{"formula": "TiMn2", "sg": "No. 194", "xc": "DFT (r2SCAN)", "D_calc [g/cc]": 6.16, "decomposition energy (negative if stable) [meV per atom]": -46, "E_coh [eV/atom]": 3.85, "N(EF) [per eV per atom]": 0.56}
{"formula": "ZrAsTe", "sg": "No. 71", "xc": "r²SCAN+rVV10", "D_calc [g/cc]": 7.15, "E_coh [eV/atom]": 4.88, "N(EF) [per eV per atom]": 0.09}
{"formula": "Pt2Sc2O7", "sg": "No. 227", "xc": "DFT (r2SCAN)", "D_calc [g/cc]": 8.20, "decomposition energy (negative if stable) [meV per atom]": -57, "E_coh [eV/atom]": 5.72}
{"formula": "Sc7GeS5", "sg": "No. 63", "xc": "DFT (r2SCAN)", "D_calc [g/cc]": 3.77, "decomposition energy (negative if stable) [meV per atom]": 15, "E_coh [eV/atom]": 5.41, "N(EF) [per eV per atom]": 0.60}
{"formula": "V3WIr4", "sg": "Cmmm", "xc": "DFT (r2SCAN)", "D_calc [g/cc]": 16.39, "decomposition energy (negative if stable) [meV per atom]": 40, "E_coh [eV/atom]": 6.80, "N(EF) [per eV per atom]": 0.74}
{"formula": "La3BiO6", "sg": "No. 148", "xc": "DFT (r2SCAN)", "D_calc [g/cc]": 6.61, "decomposition energy (negative if stable) [meV per atom]": 56, "E_coh [eV/atom]": 6.17}
{"formula": "FeSiO3", "sg": "No. 15", "experiment": "FeSiO3 (ferrosilite, Pbca): density = 4.014 g/cm³", "xc": "r²SCAN+U", "D_calc [g/cc]": 3.93, "decomposition energy (negative if stable) [meV per atom]": 3}
{"formula": "FeCoPt2", "sg": "P4/mmm", "xc": "DFT (r2SCAN)", "D_calc [g/cc]": 15.38, "decomposition energy (negative if stable) [meV per atom]": 54, "E_coh [eV/atom]": 5.43, "N(EF) [per eV per atom]": 0.65}
{"formula": "Tl2SnSb2Se6", "sg": "No. 162", "xc": "DFT (PBEsol)", "D_calc [g/cc]": 6.53, "decomposition energy (negative if stable) [meV per atom]": 32, "N(EF) [per eV per atom]": 0.20}
{"formula": "YAlTeO6", "sg": "No. 163", "xc": "r²SCAN+rVV10", "D_calc [g/cc]": 5.32, "decomposition energy (negative if stable) [meV per atom]": -5, "E_coh [eV/atom]": 5.74}
{"formula": "telluronevskite (Bi3TeSe2)", "xc": "rev-vdW-DF2", "D_calc [g/cc]": 8.00, "decomposition energy (negative if stable) [meV per atom]": 28, "N(EF) [per eV per atom]": 0.04}
{"formula": "GaSI", "sg": "No. 58", "experiment": "GaSI (phase not stated): density = 3.74 g/cm³", "xc": "optB86b-vdW", "D_calc [g/cc]": 4.08, "decomposition energy (negative if stable) [meV per atom]": 37}
{"formula": "Sr2Pt3Si5", "sg": "Ibam", "xc": "DFT (r2SCAN)", "D_calc [g/cc]": 8.26, "decomposition energy (negative if stable) [meV per atom]": -2, "E_coh [eV/atom]": 5.24, "N(EF) [per eV per atom]": 0.28}
{"formula": "Ca3Ta5O15", "sg": "No. 127", "xc": "DFT (r2SCAN)", "D_calc [g/cc]": 7.05, "decomposition energy (negative if stable) [meV per atom]": 102, "E_coh [eV/atom]": 7.02, "N(EF) [per eV per atom]": 0.11}
{"formula": "CuMnCl3", "sg": "No. 15", "xc": "r²SCAN+U", "D_calc [g/cc]": 3.48, "decomposition energy (negative if stable) [meV per atom]": 17}
{"formula": "LuCo2", "sg": "Fd-3m", "xc": "DFT (LDA)", "D_calc [g/cc]": 12.29, "decomposition energy (negative if stable) [meV per atom]": -65, "N(EF) [per eV per atom]": 0.93}
{"formula": "CaNi4O8", "sg": "No. 166", "xc": "DFT (r2SCAN)", "D_calc [g/cc]": 4.34, "decomposition energy (negative if stable) [meV per atom]": -22, "E_coh [eV/atom]": 4.73}
{"formula": "MnPt8", "sg": "No. 139", "xc": "DFT (r2SCAN)", "D_calc [g/cc]": 19.69, "decomposition energy (negative if stable) [meV per atom]": -3, "E_coh [eV/atom]": 5.65, "N(EF) [per eV per atom]": 0.87}
{"formula": "Mg6Al7", "sg": "R-3m", "xc": "DFT (r2SCAN)", "D_calc [g/cc]": 2.24, "decomposition energy (negative if stable) [meV per atom]": 4, "E_coh [eV/atom]": 2.73, "N(EF) [per eV per atom]": 0.37}
{"formula": "hexagonal delafossite YCuO2", "xc": "DFT (r2SCAN)", "D_calc [g/cc]": 5.00, "decomposition energy (negative if stable) [meV per atom]": 20, "E_coh [eV/atom]": 6.02}
{"formula": "Li2Ca4Si4O13", "sg": "No. 2", "xc": "DFT (r2SCAN)", "D_calc [g/cc]": 2.74, "decomposition energy (negative if stable) [meV per atom]": 104, "E_coh [eV/atom]": 5.96}
{"formula": "CuIn3Sb2Te2", "sg": "P-4m2", "xc": "r²SCAN+rVV10", "D_calc [g/cc]": 5.84, "decomposition energy (negative if stable) [meV per atom]": 13, "E_coh [eV/atom]": 3.09}
{"formula": "BiCl3", "sg": "No. 160", "experiment": "BiCl3 (Pna21): cohesive energy = 951.2 kJ/mol (298 K, standard enthalpy of atomisation); BiCl3 (phase not stated): density = 4.75 g/cm³ (298 K)", "xc": "r²SCAN+rVV10", "D_calc [g/cc]": 4.64, "decomposition energy (negative if stable) [meV per atom]": 65, "E_coh [eV/atom]": 2.79}
{"formula": "Sr2CoRuO6", "sg": "No. 12", "xc": "DFT (r2SCAN)", "D_calc [g/cc]": 6.00, "decomposition energy (negative if stable) [meV per atom]": 12, "E_coh [eV/atom]": 5.24}